AuBiO2 [P4mm] by PBE → mean atomic volume 16.5 Å^3/atom
LaPrCF [R3m, rhombohedral] by PBEsol → mean atomic volume 17.7 Å^3/atom